DFT results

compound	symmetry	system	functional	remark	result
gas-phase reaction Al(iPr-amd)I2 → Al(iPr-amd)I + I	-	iPr-amd: N,N'-diisopropylacetamidinate	a collision-limit estimate on ωB97M-V//PBE0-D3(BJ) with Lindemann falloff	not checked against measurements	log10 of an upper bound on the rate constant in s⁻¹ at 300 °C, in 100 Pa of N₂ -16.2
gas-phase dissociation dmp → (CH3)2NCH2CH2 + CH2	-	parent molecule: 3-dimethylaminopropyl radical	PBE0-D3(BJ)//ωB97X-D3(BJ)	not checked against measurements	bond strength (BDE, 0 K) 4.16 eV
amorphous SiO₂ with 4.1×10¹⁴ OH/cm²	-	reaction O-H* + HfCl4 → O-HfCl3* + HCl at a full inhibitor layer of bis(dimethylamino)dimethylsilane (bound by SiMe2(NMe2)2 + H* → SiC4H12N* + C2H7N; 2.1 per nm²), less one molecule per cell,, surface cell area 1.45 nm², p = 10 Pa	transition-state theory on r2SCAN+rVV10	not checked against measurements; an unconfirmed saddle; one patch of a glass that a learned potential made; the reference layer relaxed to a lower form; the slab has a lower form; with estimated vibrations	Arrhenius activation energy of the reaction from the adsorbed state at 250 °C 0.70 eV; log10(ν / s⁻¹) of the reaction out of the adsorbed state at 250 °C 13.1; log10 of the rate constant from the adsorbed state in s⁻¹ at 250 °C 6.4; log10 of the reactive uptake coefficient at 250 °C -0.5
wurtzite AlN	P63mc	S migration by the interstitial mechanism, path: the lowest for long-range travel within one plane, charge -2	PBEsol	depends on the cell's size; not checked against measurements	activation energy for migration 1.13 eV
Ni adatom on a freestanding 1T-phase SnSe₂ monolayer	-	-	HSE06	such values missed their lab check	(+/0) defect level above the top of the valence band 0.91 eV; (+/0) defect level below the bottom of the conduction band 0.61 eV; (+1/0) charge transition level relative to the vacuum level -5.67 eV
amorphous Ga2O3	-	Ga atom (with a share of the trapped electrons; neighbours O at 1.85, 1.92 and 1.97 Å; nearest metal Ga at 2.41 Å; 2.47 Å from the defect) at interstitial H (charge -1; as a hydroxyl; nearest metals Ga at 2.4 Å, Ga at 2.5 Å, Ga at 2.5 Å, Ga at 2.6 Å and Ga at 2.9 Å)	r2SCAN ΔSCF	not checked against measurements; a learned potential made the glass; metals trap two of the electrons, and in HSE06 such forms are almost never as stable as charge +1; without the cell's charged background, about 0.2 eV higher per unit of positive charge	Ga 2p core-level binding energy shift relative to the Ga average in the defect-free film -0.23 eV
freestanding (010)-oriented HfO₂ thin film 4 cation layers thick, cut from the ferroelectric orthorhombic Pca2_1 phase	-	polar axis along c, 2 O per surface replaced by 2 F each, per 26 Å² cell	r2SCAN+rVV10	not checked against measurements; it may have no barrier to the lower form; only metastable	cation layer 1–2 spacing (numbering from the higher-E_vac side) 2.308 Å; cation layer 2–3 spacing (numbering from the higher-E_vac side) 2.660 Å; cation layer 3–4 spacing (numbering from the higher-E_vac side) 2.535 Å
two-atom system of uncharged Fe and Y in free space	-	lowest-lying state found, unrestricted orbitals	scalar-relativistic LDA	unlike r2SCAN's	excess of α over β electrons at an interatomic distance of 0.35 Å 1
amorphous TiO₂ with 4.1×10¹⁴ OH/cm²	-	MoCl5 adsorbed on a full inhibitor layer of acetic acid (bound by AcOH + OH* → C2H3O2* + H2O; 4.1 per nm²), 1.46 nm² supercell	transition-state theory on optB88-vdW//r2SCAN+rVV10	not checked against measurements; one patch of a glass that a learned potential made; with estimated vibrations	molecular desorption activation energy from the local Arrhenius slope at 400 °C 1.02 eV; log10 of the rate constant for non-dissociative desorption in s⁻¹ at 250 °C 8.5; log10 of the rate constant for non-dissociative desorption in s⁻¹ at 400 °C 10.7; log10 of the rate constant for non-dissociative desorption in s⁻¹ at 550 °C 12.1
parallel bilayer of GaS on H-MoTe2 in AbA BccB stacking	-	bottom-up stacking notation, uppercase anions, strained into a commensurate 1×1 cell	rev-vdW-DF2 in Quantum ESPRESSO on VASP's geometries	not checked against measurements	potential step ΔV (upper minus lower vacuum) -39.8 mV
OH-covered amorphous InGaZnO₄ (6.9 nm⁻²)	-	etch step HBr(g) → Br (on 1 Ga) + H (on 1 O) (HBr splitting its H-Br bond, starting over Zn and O), 1.16 nm² surface cell	r2SCAN+rVV10	one patch of a glass that a learned potential made; the surface is metastable, as it has a lower form	ZPVE correction to ΔE_rxn (product relative to separated reactants) 0.18 eV
In-doped Σ3 (112)[1-10] symmetric tilt grain boundary of fcc Cu	-	one impurity atom per 0.63 nm²	PBEsol	only its sign in r2SCAN was checked against measurements	change in ideal work of separation per segregant atom, Rice-Wang thermodynamic model, segregant remaining at its as-fractured site (negative if embrittling) -0.47 eV
I-loss channel forming CBr₂⁻ in DEA to gaseous CBr₂I	-	-	CCSD(T)//ωB97X-D3(BJ)	not checked against measurements	0 K thermochemical limit for the reaction -0.28 eV
a free-standing (01-11) film of 6 cation layers cut from hexagonal (P-3m1) La2O3	-	indexed on a 3.9 × 3.9 × 6.1 Å cell, in-plane lattice relaxed, with areas as cut, bare	r2SCAN+rVV10	not checked against measurements	layer-averaged bond length for cation layer 1 (layer 1 outermost, both faces averaged) 2.408 Å; layer-averaged bond length for cation layer 2 (layer 1 outermost, both faces averaged) 2.443 Å; layer-averaged bond length for cation layer 3 (layer 1 outermost, both faces averaged) 2.440 Å
GaMe3 adsorbed on bare rutile SnO2(110)	-	molecular adsorbate, areal density 0.78 nm⁻²	r2SCAN+rVV10	at best metastable, as a reacted form is lower in r2SCAN+rVV10	shortest bond from adsorbate C to surface Sn 2.77 Å; largest Δr(Ga–C) upon adsorption -0.020 Å; largest Δr(C–H) upon adsorption 0.012 Å
breaking of the Si-O bond in a cluster model of SiO₂, SiF₃-OSiF₃, on reaction with HF₂⁻ in the aqueous phase	-	microsolvated by 3 extra waters, 1 mol/L etchant, associative route	r2SCAN-D4/SMD//B3LYP-D4	this method missed its lab check; the change with temperature is unreliable; rough, as its top isn't a saddle; a lower path may exist	log10 of the pseudo-first-order Eyring rate constant per bond in s⁻¹ at 80 °C and 1 mol/L etchant 3.7